{"formula": "Hf5ZrMnZn5", "sg": "Imm2", "xc": "HSE06", "remark": "doubtful: it includes the strain energy of another functional's geometry", "mixing enthalpy with respect to Immm Zr₆MnZn₅ and Immm Hf₆MnZn₅ [meV per atom]": 1.848}